Relaxed structures from a DFT study of C on Si's site near the interface of SiO2 on the polar faces of 4H-SiC (model 3)

They can include metastable forms and reference structures, such as a clean host or a free molecule. Learned potentials proposed many of the starting structures, and made any amorphous part.

A periodic cell (C92H8O62Si118), relaxed in r2SCAN:
280
Lattice="11.0972 0 0 -0.4268 11.089 0 -0.2774 0.1456 26.3739" pbc="T T T"
C 7.152 3.789 0.633
C 4.133 4.502 0.602
C 3.32 7.493 0.634
C 0.058 0.064 0.735
C 8.055 0.808 0.656
C 5.044 1.537 0.687
C 1.976 2.194 0.747
C 10.148 3.026 0.715
C 1.176 5.234 0.74
C 5.541 9.662 0.678
C 9.314 5.982 0.767
C 6.335 6.726 0.76
C 0.361 8.183 0.783
C 8.537 8.991 0.803
C 2.437 10.419 0.834
Si 3.73 2.759 1.232
Si 9.792 1.276 1.264
Si 6.753 2.046 1.284
Si 0.742 3.509 1.329
Si 8.862 4.256 1.297
Si 5.865 4.995 1.288
Si 2.885 5.744 1.276
Si 8.049 7.217 1.336
Si 5.048 7.959 1.323
Si 4.209 10.896 1.276
Si -0.088 6.467 1.353
Si 2.051 8.668 1.376
Si 10.252 9.456 1.395
Si 7.203 10.201 1.357
Si 1.642 0.552 1.613
C 9.738 1.282 3.19
C 6.734 2.03 3.179
C 3.727 2.764 3.16
C 0.752 3.504 3.222
C 8.858 4.244 3.196
C 5.865 4.985 3.181
C 2.891 5.733 3.181
C -0.093 6.465 3.24
C 8.025 7.223 3.222
C 5.024 7.95 3.207
C 7.178 10.171 3.231
C 4.176 10.893 3.192
C 2.047 8.672 3.26
C 10.185 9.432 3.274
C 1.62 0.547 3.403
Si 6.307 0.304 3.838
Si 8.443 2.514 3.822
Si 5.441 3.26 3.809
Si 2.462 4.003 3.826
Si 10.567 4.741 3.849
Si 7.58 5.48 3.825
Si 4.59 6.22 3.828
Si 6.734 8.441 3.848
Si 3.348 1.05 3.882
Si 0.316 1.796 3.9
Si 1.613 6.948 3.867
Si 9.731 7.702 3.872
Si 3.749 9.174 3.861
Si 0.772 9.89 3.942
Si 8.887 10.658 3.866
C 6.293 0.293 5.736
C 8.43 2.51 5.723
C 5.436 3.254 5.711
C 2.455 3.999 5.729
C 10.563 4.739 5.745
C 7.57 5.476 5.723
C 4.581 6.217 5.724
C 6.715 8.431 5.74
C 3.322 1.042 5.77
C 0.314 1.784 5.781
C 1.603 6.951 5.759
C 9.711 7.697 5.763
C 3.732 9.172 5.755
C 0.753 9.9 5.815
C 8.862 10.647 5.76
Si 6.716 2.02 6.345
Si 8.852 4.239 6.348
Si 5.858 4.983 6.343
Si 1.603 0.548 6.407
Si 9.704 1.282 6.38
Si 3.734 2.771 6.366
Si 0.747 3.511 6.378
Si 2.879 5.721 6.371
Si -0.107 6.465 6.382
Si 7.997 7.201 6.363
Si 5.005 7.935 6.371
Si 2.031 8.669 6.41
Si 10.134 9.415 6.412
Si 7.148 10.15 6.372
Si 4.161 10.89 6.386
C 6.703 2.01 8.229
C 3.716 2.764 8.248
C 8.845 4.237 8.23
C 5.841 4.981 8.227
C 7.987 7.2 8.245
C 1.586 0.542 8.304
C 9.697 1.273 8.257
C 0.74 3.504 8.265
C 2.863 5.722 8.26
C -0.115 6.472 8.271
C 4.987 7.929 8.262
C 2.013 8.67 8.3
C 10.124 9.416 8.303
C 7.136 10.137 8.262
C 4.137 10.879 8.271
Si 7.124 3.745 8.834
Si 10.966 0.053 8.939
Si 7.99 0.777 8.872
Si 4.985 1.522 8.868
Si 2.018 2.272 8.915
Si 10.122 2.995 8.87
Si 4.131 4.485 8.881
Si 1.156 5.232 8.896
Si 9.267 5.97 8.864
Si 6.28 6.705 8.87
Si 3.279 7.437 8.928
Si 0.308 8.194 8.945
Si 8.421 8.91 8.922
Si 5.422 9.649 8.894
Si 2.43 10.387 8.941
C 4.966 1.507 10.745
C 10.111 2.983 10.75
C 7.106 3.743 10.7
C 9.262 5.968 10.738
C 7.979 0.762 10.751
C 2.013 2.272 10.819
C 4.106 4.483 10.771
C 1.134 5.234 10.783
C 6.271 6.706 10.75
C 3.256 7.432 10.843
C 8.422 8.896 10.838
C 5.408 9.638 10.781
C 10.949 0.06 10.855
C 0.298 8.204 10.865
C 2.409 10.38 10.859
Si 6.684 2.004 11.291
Si 8.826 4.231 11.29
Si 5.822 4.983 11.326
Si 3.738 2.758 11.433
Si 0.707 3.507 11.392
Si -0.146 6.466 11.412
Si 7.978 7.147 11.427
Si 4.979 7.911 11.409
Si 7.121 10.127 11.399
Si 4.133 10.872 11.412
Si 1.563 0.554 11.472
Si 9.643 1.291 11.455
Si 2.822 5.701 11.455
Si 10.116 9.433 11.526
Si 1.994 8.66 11.558
C 6.671 1.975 13.103
C 8.826 4.228 13.104
C 5.783 4.997 13.159
C 0.681 3.529 13.263
C -0.175 6.467 13.277
C 7.967 7.099 13.346
C 4.969 7.876 13.287
C 7.1 10.099 13.275
C 4.135 10.857 13.299
C 1.555 0.594 13.366
C 9.591 1.306 13.411
C 3.777 2.755 13.362
C 2.794 5.675 13.389
C 10.115 9.458 13.491
C 1.994 8.643 13.609
Si 6.275 0.312 13.791
Si 10.436 4.749 13.804
Si 3.321 1.028 13.914
Si 0.212 1.845 13.915
Si 8.231 2.643 13.873
Si 5.598 3.286 13.882
Si 2.413 3.911 13.926
Si 7.483 5.258 13.884
Si 4.529 6.148 13.882
Si 6.69 8.336 13.851
Si 9.652 7.67 13.975
Si 3.797 9.137 14.026
Si 8.743 10.65 14.01
Si 1.458 6.83 14.105
Si 0.752 10.006 14.154
C 7.112 3.72 15.111
O 6.425 0.527 15.406
O 10.126 4.863 15.428
O 3.397 0.904 15.54
O 0.123 2.14 15.526
O 2.333 3.625 15.546
O 4.525 5.996 15.527
H 9.657 7.616 15.455
O 6.68 8.199 15.478
O 4.244 9.165 15.631
O 8.443 10.64 15.645
O 1.087 6.393 15.709
O 0.936 10.379 15.79
H 7.13 3.706 16.195
Si 1.204 2.901 16.481
Si 5.548 8.723 16.515
Si 7.098 11.074 16.459
Si 2.362 0.309 16.632
Si 0.001 5.48 16.575
Si 4.568 6.08 17.125
O 0.62 4.157 17.324
O 6.315 9.917 17.302
O 7.915 1.179 17.449
O 1.727 1.648 17.358
O 2.296 8.095 17.443
O 5.228 7.504 17.534
O 5.33 4.791 17.71
O 10.255 6.222 17.759
O 2.754 10.724 17.835
O 3.12 6.05 17.925
C 2.431 7.167 18.187
Si 7.609 1.686 18.926
O 7.05 3.205 18.886
Si 5.716 4.093 19.121
Si 9.82 6.465 19.314
O 1.899 7.089 19.406
Si 2.701 10.553 19.429
O 4.525 3.138 19.645
O 8.214 6.631 19.551
O 6.535 0.732 19.694
O 9.009 1.618 19.741
O 10.5 7.883 19.748
O 3.96 9.606 19.837
O 1.331 9.756 19.821
Si 0.923 8.234 20.134
O 3.138 0.913 20.176
O 6.034 5.267 20.183
O 10.389 5.26 20.26
Si 6.915 6.572 20.546
O 5.975 7.89 20.459
Si 3.922 2.188 20.819
Si 4.852 8.926 21.012
Si 6.332 0.611 21.312
Si 9.098 1.715 21.347
O 5.103 1.562 21.738
O 9.439 3.236 21.716
Si 10.4 4.53 21.714
O 1.181 7.906 21.687
O 5.636 10.16 21.737
O 3.043 3.123 21.788
O 10.185 0.711 21.989
O 7.673 1.233 21.974
O 3.829 8.169 22.015
O 2.759 5.802 22.106
O 7.392 6.399 22.086
O 0.755 4.123 22.263
Si 2.49 7.362 22.462
Si 2.323 4.319 22.593
O 9.776 5.518 22.816
O 8.787 9.672 23.234
Si 8.342 6.008 23.324
Si 9.548 11.092 23.425
O 2.092 7.594 24.034
O -0.081 11.047 24.096
O 2.681 4.272 24.194
O 8.703 7.292 24.216
O 7.67 4.984 24.358
Si 8.114 8.756 24.39
O 9.078 0.847 24.463
O 6.506 8.647 24.507
O 7.223 2.469 24.635
O 5.247 4.056 24.602
O 4.026 9.111 24.712
O 6 11.133 24.66
O 4.181 6.408 24.797
Si 6.763 3.906 25.141
Si 3.925 4.824 25.108
Si 3.275 7.729 25.149
Si 7.637 1.023 25.177
Si 5.445 9.698 25.197
Si 0.852 0.405 25.554
O 1.388 1.981 25.698
O 8.602 9.415 25.776
O 1.773 10.56 25.783
H 4.761 1.664 25.962
H 9.909 3.188 25.991
H 0.852 5.374 26.014
H 9.063 6.151 26.05
H 6.076 6.88 26.04
H 0.089 8.342 26.059

A periodic cell (C92H8O62Si118, charge +1, net moment 1 μB), relaxed in HSE06:
280
Lattice="11.0972 0 0 -0.4268 11.089 0 -0.2774 0.1456 26.3739" pbc="T T T"
C 4.129 4.492 0.622
C 3.295 7.481 0.63
C 0.043 0.056 0.748
C 8.039 0.789 0.68
C 5.036 1.526 0.71
C 10.137 3.015 0.736
C 7.141 3.764 0.686
C 5.517 9.644 0.693
C 1.964 2.184 0.753
C 1.165 5.223 0.756
C 9.305 5.97 0.797
C 6.322 6.711 0.774
C 0.345 8.173 0.799
C 8.521 8.981 0.82
C 2.417 10.412 0.831
Si 3.72 2.748 1.249
Si 9.779 1.267 1.281
Si 6.743 2.027 1.319
Si 0.734 3.498 1.345
Si 8.857 4.245 1.328
Si 5.857 4.982 1.315
Si 2.875 5.735 1.288
Si 5.029 7.942 1.328
Si 4.192 10.885 1.289
Si -0.096 6.458 1.375
Si 8.039 7.206 1.356
Si 2.037 8.662 1.386
Si 10.239 9.448 1.411
Si 7.186 10.184 1.377
Si 1.632 0.545 1.623
C 9.736 1.277 3.202
C 6.735 2.022 3.205
C 3.729 2.76 3.172
C 0.754 3.499 3.235
C 8.862 4.238 3.219
C 5.867 4.98 3.201
C 2.893 5.729 3.19
C 8.025 7.218 3.237
C 5.021 7.943 3.214
C 7.174 10.164 3.246
C 4.175 10.888 3.202
C -0.09 6.461 3.256
C 2.048 8.669 3.267
C 10.184 9.429 3.286
C 1.621 0.544 3.413
Si 6.308 0.299 3.85
Si 8.447 2.51 3.837
Si 5.444 3.256 3.823
Si 2.465 4 3.832
Si 7.585 5.476 3.839
Si 4.593 6.215 3.838
Si 3.351 1.048 3.887
Si 0.317 1.793 3.906
Si 10.572 4.737 3.861
Si 1.618 6.945 3.873
Si 9.734 7.699 3.88
Si 6.734 8.435 3.855
Si 3.751 9.171 3.865
Si 0.774 9.888 3.946
Si 8.887 10.655 3.874
C 6.308 0.296 5.744
C 8.445 2.513 5.735
C 5.451 3.256 5.721
C 2.469 4 5.733
C 7.587 5.477 5.734
C 4.597 6.217 5.731
C 6.73 8.432 5.745
C 3.336 1.045 5.772
C 0.326 1.787 5.784
C 10.579 4.74 5.753
C 1.619 6.953 5.762
C 9.726 7.699 5.768
C 3.748 9.175 5.757
C 0.767 9.903 5.817
C 8.875 10.651 5.765
Si 6.733 2.024 6.349
Si 5.877 4.984 6.345
Si 1.617 0.554 6.399
Si 9.72 1.286 6.382
Si 3.749 2.774 6.363
Si 0.763 3.513 6.378
Si 8.871 4.243 6.352
Si 2.896 5.722 6.367
Si -0.09 6.467 6.379
Si 8.015 7.204 6.363
Si 5.023 7.938 6.367
Si 2.048 8.672 6.401
Si 10.148 9.419 6.407
Si 7.164 10.152 6.37
Si 4.179 10.895 6.38
C 6.732 2.021 8.236
C 3.743 2.772 8.244
C 8.877 4.247 8.235
C 5.875 4.987 8.232
C 8.018 7.207 8.246
C 1.61 0.557 8.294
C 9.723 1.283 8.26
C 0.766 3.511 8.266
C 2.892 5.726 8.255
C -0.088 6.478 8.268
C 5.018 7.937 8.255
C 2.042 8.68 8.289
C 10.148 9.427 8.297
C 7.164 10.145 8.26
C 4.17 10.893 8.264
Si 7.164 3.756 8.837
Si 10.995 0.063 8.927
Si 8.018 0.784 8.866
Si 5.015 1.538 8.862
Si 2.049 2.285 8.907
Si 10.152 3.005 8.871
Si 4.166 4.489 8.869
Si 1.185 5.239 8.884
Si 9.298 5.979 8.864
Si 6.314 6.714 8.861
Si 3.314 7.443 8.9
Si 0.333 8.203 8.921
Si 8.448 8.918 8.915
Si 5.453 9.659 8.879
Si 2.463 10.408 8.906
C 8.013 0.771 10.745
C 5.008 1.537 10.743
C 7.169 3.761 10.709
C 9.307 5.984 10.745
C 6.318 6.721 10.742
C -0.11 0.074 10.843
C 2.055 2.294 10.815
C 10.152 2.996 10.757
C 4.159 4.489 10.758
C 1.176 5.245 10.774
C 3.301 7.44 10.808
C 0.335 8.22 10.836
C 8.459 8.909 10.832
C 5.447 9.653 10.767
C 2.457 10.419 10.809
Si 6.731 2.025 11.28
Si 8.889 4.253 11.313
Si 5.877 4.995 11.305
Si 1.606 0.575 11.438
Si 9.676 1.299 11.439
Si 3.776 2.779 11.44
Si 0.749 3.522 11.385
Si 2.877 5.7 11.41
Si -0.098 6.482 11.392
Si 8.022 7.165 11.426
Si 5.023 7.923 11.377
Si 2.047 8.701 11.44
Si 7.158 10.138 11.389
Si 4.181 10.899 11.378
Si 10.152 9.447 11.501
C 6.728 2.007 13.094
C 5.852 5.01 13.134
C 8.925 4.27 13.153
C 1.603 0.62 13.331
C 0.732 3.54 13.266
C 2.864 5.677 13.336
C -0.086 6.504 13.278
C 5.016 7.889 13.257
C 7.139 10.108 13.272
C 4.198 10.9 13.259
C 9.623 1.316 13.389
C 3.819 2.787 13.408
C 8.025 7.118 13.358
C 2.083 8.774 13.401
C 10.157 9.473 13.465
Si 6.331 0.342 13.772
Si 10.557 4.794 13.841
Si 4.595 6.155 13.839
Si 6.729 8.346 13.848
Si 3.37 1.038 13.899
Si 0.247 1.841 13.868
Si 8.289 2.668 13.866
Si 5.657 3.312 13.875
Si 7.541 5.283 13.877
Si 1.617 6.97 13.868
Si 3.855 9.184 13.938
Si 2.432 3.93 13.96
Si 9.723 7.695 13.979
Si 8.778 10.663 14.002
Si 0.794 10.021 14.064
C 7.163 3.748 15.105
O 6.46 0.553 15.391
O 1.714 7.405 15.422
O 3.443 0.849 15.525
O 0.123 2.048 15.489
O 10.437 4.974 15.508
O 4.632 5.929 15.484
H 9.733 7.636 15.459
O 6.636 8.175 15.477
O 2.209 3.679 15.607
O 4.206 9.192 15.567
O 8.455 10.644 15.64
O 0.984 10.306 15.705
H 7.163 3.73 16.19
Si 1.174 2.754 16.487
Si 5.489 8.741 16.469
Si 7.106 11.069 16.452
Si 2.404 0.193 16.571
Si -0.334 5.08 17.058
Si 4.521 6.089 17.058
O 1.771 1.51 17.312
O 6.28 9.911 17.261
O 7.912 1.139 17.491
O 0.406 3.737 17.537
O 2.898 5.924 17.485
O 0.746 6.315 17.474
O 5.019 7.556 17.49
O 5.191 4.873 17.838
O 2.683 10.507 17.794
O 9.546 5.573 17.983
C 1.893 6.515 17.966
O 6.889 3.16 18.846
Si 7.528 1.673 18.942
O 2.023 7.287 18.972
Si 5.588 4.056 19.182
Si 2.594 10.465 19.403
Si 9.618 6.211 19.488
O 10.511 7.587 19.532
O 4.373 3.102 19.648
O 6.476 0.689 19.693
O 1.204 9.65 19.749
O 8.899 1.708 19.803
O 8.125 6.571 19.932
O 3.842 9.551 19.882
Si 0.867 8.101 19.971
O 3.003 0.846 20.096
O 5.936 5.145 20.319
O 10.388 5.098 20.383
O 5.841 7.788 20.518
Si 3.776 2.107 20.793
Si 6.74 6.471 20.771
Si 4.756 8.874 21.039
Si 6.236 0.562 21.303
Si 8.987 1.687 21.413
O 1.204 7.66 21.465
O 4.962 1.47 21.688
O 5.565 10.107 21.722
O 2.876 3.009 21.777
O 9.365 3.165 21.902
Si 10.332 4.446 21.873
O 10.072 0.642 21.985
O 7.545 1.207 21.991
O 3.751 8.104 22.035
O 2.728 5.681 22.12
O 7.12 6.311 22.33
Si 2.445 7.248 22.436
O 0.672 4.09 22.478
Si 2.272 4.217 22.663
O 9.649 5.558 22.793
O 8.781 9.622 23.274
Si 8.247 5.975 23.434
Si 9.503 11.062 23.449
O 2.028 7.567 23.982
O -0.12 11.077 24.105
O 2.716 4.177 24.227
O 8.641 7.268 24.286
Si 8.072 8.741 24.432
O 9.013 0.816 24.462
O 7.761 4.899 24.497
O 6.466 8.639 24.523
O 5.279 4.112 24.623
O 7.147 2.426 24.674
O 3.981 9.088 24.713
O 5.949 11.108 24.686
O 4.099 6.389 24.782
Si 3.927 4.808 25.135
Si 3.21 7.715 25.131
Si 7.588 0.989 25.206
Si 6.758 3.867 25.213
Si 5.397 9.674 25.217
Si 0.829 0.407 25.57
O 1.375 1.975 25.725
O 8.559 9.409 25.808
O 1.747 10.559 25.797
H 4.763 1.655 25.986
H 9.895 3.185 26.013
H 0.839 5.364 26.033
H 9.059 6.135 26.082
H 6.06 6.862 26.054
H 0.071 8.331 26.076

A periodic cell (C92H8O62Si118), relaxed in HSE06:
280
Lattice="11.0972 0 0 -0.4268 11.089 0 -0.2774 0.1456 26.3739" pbc="T T T"
C 4.126 4.495 0.632
C 3.302 7.487 0.632
C 8.047 0.802 0.674
C 5.035 1.532 0.708
C 10.14 3.021 0.739
C 7.146 3.786 0.652
C 5.53 9.657 0.698
C 0.048 0.06 0.755
C 1.965 2.187 0.761
C 1.166 5.227 0.76
C 9.304 5.978 0.789
C 6.324 6.721 0.779
C 0.349 8.178 0.803
C 8.529 8.984 0.815
C 2.422 10.416 0.839
Si 9.783 1.272 1.285
Si 6.745 2.042 1.3
Si 3.719 2.752 1.256
Si 8.854 4.252 1.319
Si 5.856 4.989 1.308
Si 2.876 5.741 1.29
Si 5.032 7.953 1.33
Si 4.197 10.89 1.291
Si 0.735 3.503 1.351
Si -0.097 6.462 1.374
Si 8.039 7.213 1.358
Si 2.041 8.664 1.388
Si 10.241 9.451 1.415
Si 7.194 10.194 1.372
Si 1.633 0.547 1.631
C 9.73 1.277 3.206
C 6.727 2.026 3.194
C 3.719 2.759 3.178
C 0.745 3.499 3.241
C 8.851 4.239 3.214
C 5.858 4.98 3.198
C 2.883 5.73 3.194
C 8.016 7.219 3.24
C 5.013 7.945 3.217
C 7.171 10.166 3.244
C 4.167 10.888 3.205
C -0.1 6.461 3.257
C 2.039 8.668 3.271
C 10.177 9.428 3.291
C 1.613 0.542 3.421
Si 6.299 0.299 3.847
Si 8.436 2.51 3.835
Si 5.434 3.255 3.822
Si 2.455 4 3.839
Si 7.573 5.476 3.839
Si 4.583 6.216 3.839
Si 3.342 1.046 3.895
Si 0.309 1.792 3.913
Si 10.56 4.736 3.863
Si 1.606 6.945 3.878
Si 9.723 7.698 3.884
Si 6.723 8.436 3.857
Si 3.741 9.17 3.871
Si 8.879 10.653 3.879
Si 0.765 9.885 3.953
C 6.287 0.289 5.743
C 8.424 2.505 5.732
C 5.431 3.25 5.72
C 2.45 3.996 5.739
C 7.565 5.471 5.733
C 4.575 6.213 5.732
C 6.708 8.427 5.747
C 3.317 1.038 5.78
C 0.309 1.78 5.791
C 10.558 4.735 5.755
C 1.598 6.948 5.768
C 9.706 7.693 5.772
C 3.726 9.169 5.762
C 0.748 9.896 5.824
C 8.856 10.643 5.769
Si 6.711 2.015 6.349
Si 5.852 4.979 6.347
Si 1.598 0.544 6.413
Si 9.699 1.278 6.385
Si 3.729 2.767 6.372
Si 0.743 3.507 6.385
Si 8.847 4.235 6.353
Si 2.874 5.718 6.376
Si -0.111 6.462 6.387
Si 7.991 7.197 6.366
Si 4.999 7.932 6.375
Si 2.027 8.665 6.415
Si 10.128 9.411 6.417
Si 7.141 10.146 6.376
Si 4.155 10.886 6.391
C 6.699 2.005 8.231
C 8.843 4.234 8.231
C 5.837 4.977 8.23
C 7.983 7.197 8.245
C 1.583 0.539 8.308
C 9.694 1.27 8.259
C 3.712 2.76 8.251
C 0.738 3.501 8.269
C 2.86 5.719 8.263
C -0.118 6.469 8.273
C 4.982 7.926 8.263
C 2.01 8.667 8.303
C 10.12 9.414 8.306
C 7.132 10.133 8.264
C 4.133 10.875 8.274
Si 7.123 3.741 8.83
Si 10.963 0.051 8.94
Si 7.988 0.773 8.869
Si 4.981 1.518 8.868
Si 2.016 2.268 8.917
Si 10.12 2.992 8.87
Si 4.126 4.481 8.882
Si 1.154 5.229 8.896
Si 9.264 5.967 8.861
Si 6.276 6.703 8.865
Si 3.276 7.434 8.928
Si 0.305 8.191 8.944
Si 8.417 8.906 8.92
Si 5.418 9.647 8.892
Si 2.427 10.385 8.943
C 7.98 0.759 10.745
C 4.964 1.503 10.743
C 10.112 2.98 10.747
C 7.109 3.739 10.693
C 9.261 5.965 10.731
C 6.269 6.704 10.741
C 2.013 2.269 10.819
C 4.103 4.479 10.77
C 1.134 5.232 10.781
C 3.253 7.429 10.841
C 8.42 8.893 10.831
C 5.406 9.636 10.777
C 0.296 8.203 10.859
C 2.407 10.378 10.858
C 10.521 11.147 10.854
Si 6.685 2.001 11.278
Si 8.829 4.23 11.281
Si 5.823 4.978 11.307
Si 3.738 2.752 11.433
Si 0.707 3.506 11.386
Si -0.148 6.465 11.401
Si 7.976 7.143 11.416
Si 4.978 7.908 11.398
Si 7.12 10.126 11.386
Si 4.131 10.868 11.409
Si 1.562 0.553 11.468
Si 9.642 1.29 11.451
Si 2.821 5.699 11.454
Si 10.113 9.43 11.517
Si 1.992 8.659 11.552
C 6.673 1.973 13.087
C 8.834 4.229 13.096
C 5.788 4.99 13.131
C 0.685 3.531 13.256
C -0.175 6.469 13.263
C 7.963 7.092 13.331
C 4.969 7.873 13.275
C 7.101 10.099 13.257
C 4.136 10.851 13.298
C 1.553 0.595 13.363
C 9.589 1.309 13.405
C 3.783 2.747 13.365
C 2.795 5.677 13.391
C 10.11 9.455 13.474
C 1.991 8.645 13.589
Si 6.279 0.311 13.774
Si 10.444 4.754 13.8
Si 6.691 8.339 13.825
Si 3.32 1.018 13.919
Si 0.212 1.85 13.908
Si 8.23 2.644 13.857
Si 5.604 3.285 13.861
Si 2.417 3.908 13.916
Si 7.484 5.253 13.861
Si 4.543 6.138 13.862
Si 9.648 7.667 13.959
Si 3.794 9.128 14.013
Si 8.741 10.65 13.994
Si 1.451 6.842 14.091
Si 0.742 10.003 14.132
C 7.11 3.723 15.086
O 6.43 0.528 15.388
O 10.161 4.883 15.424
H 9.642 7.618 15.438
O 6.687 8.225 15.449
O 3.382 0.857 15.547
O 0.124 2.151 15.518
O 2.34 3.616 15.532
O 4.609 5.952 15.497
O 4.21 9.112 15.633
O 8.441 10.639 15.627
O 1.065 6.48 15.703
O 0.905 10.359 15.773
H 7.123 3.711 16.17
Si 7.1 11.074 16.441
Si 1.208 2.91 16.47
Si 5.556 8.72 16.489
Si 2.322 0.284 16.626
Si 0.023 5.521 16.575
Si 4.59 6.085 17.087
O 1.724 1.644 17.34
O 0.653 4.185 17.306
O 6.302 9.923 17.275
O 7.924 1.171 17.434
O 5.261 7.498 17.5
O 3.015 6.217 17.581
O 5.278 4.811 17.767
O 10.241 6.222 17.758
O 2.626 10.607 17.84
O 7.022 3.197 18.843
C 2.793 6.746 18.772
O 1.656 7.406 18.792
Si 7.61 1.694 18.904
Si 5.716 4.106 19.155
Si 9.827 6.473 19.316
Si 2.67 10.554 19.454
O 8.23 6.627 19.557
O 6.541 0.742 19.67
O 9.009 1.635 19.722
O 4.524 3.17 19.704
O 3.543 6.629 19.702
O 10.477 7.897 19.781
O 3.939 9.622 19.859
O 1.304 9.795 19.923
Si 0.927 8.238 20.043
O 3.136 0.941 20.122
O 6.119 5.233 20.224
O 10.422 5.277 20.259
O 6.023 7.906 20.425
Si 6.938 6.58 20.554
Si 3.918 2.178 20.835
Si 4.886 8.918 20.986
Si 6.348 0.611 21.285
Si 9.112 1.716 21.328
O 1.361 7.684 21.478
O 5.093 1.517 21.727
O 9.529 3.215 21.694
Si 10.433 4.546 21.712
O 5.69 10.156 21.689
O 3.018 3.049 21.84
O 7.668 1.28 21.941
O 10.156 0.677 21.986
O 7.399 6.439 22.102
O 3.93 8.179 22.059
O 2.935 5.722 22.196
O 0.796 4.205 22.276
Si 2.622 7.293 22.406
Si 2.364 4.283 22.643
O 9.755 5.499 22.809
Si 8.333 6.003 23.331
O 8.807 9.647 23.266
Si 9.534 11.084 23.435
O 2.131 7.595 23.949
O -0.097 11.077 24.112
O 8.699 7.272 24.242
O 2.676 4.215 24.251
O 7.658 4.972 24.355
Si 8.119 8.74 24.416
O 9.048 0.827 24.464
O 6.513 8.652 24.537
O 5.242 4.052 24.632
O 7.215 2.464 24.66
O 4.026 9.101 24.736
O 5.981 11.13 24.688
O 4.157 6.387 24.828
Si 3.917 4.806 25.142
Si 3.257 7.72 25.13
Si 7.621 1.016 25.195
Si 6.759 3.903 25.158
Si 5.44 9.691 25.22
Si 0.838 0.409 25.576
O 1.378 1.977 25.736
O 8.605 9.388 25.807
O 1.755 10.563 25.807
H 4.751 1.662 25.984
H 9.902 3.184 26.015
H 0.84 5.363 26.036
H 9.05 6.149 26.072
H 6.065 6.873 26.059
H 0.073 8.336 26.08
